Simulation summary

Within DFT (LDA), Al₂B₃N₄P (No. 44) (remark: doubtful) is found to have a directionally averaged hole effective mass (harmonic mean) of 0.387 m0. BFTe (No. 160) was studied in DFT (LDA), where its calculated minimum direct band gap equals 2.615 eV. Within HSE06+D3, H2As2ZrO6 (P-3m1) (remark: doubtful: two programs disagree under rVV10) is found to have a calculated energy band gap of 6.06 eV. AgAuSn₈ (No. 21) (+2% (100) biaxial strain) was studied in PET-OMat-S (machine-learned potential), where its wavenumber of the lowest-lying optical phonon at the Brillouin zone centre (negative if imaginary) equals 27.92 cm-1. VAgGa (P4/nmm) was studied in hybrid DFT (HSE06), where its DOS within ~0.2 eV of E_F equals 0.319 states/eV per atom. Be₂Cd₂HgTe₅ (No. 160) was studied in hybrid DFT (HSE06), where its wavenumber of the lowest-lying optical phonon at the Brillouin zone centre (negative if imaginary) equals 22.69 cm-1. Within DFT (r2SCAN), phi-AgIn2 (I4/mcm) (-3% biaxial strain in the (001) plane) (remark: doubtful: the k-mesh, or the interpolation on it, may be too coarse) is found to have a strain energy of 13.69 meV atom⁻¹. K2CuAs (Cmcm) was studied in DFT-PBEsol, where its atomic volume equals 27.0 Å3/atom.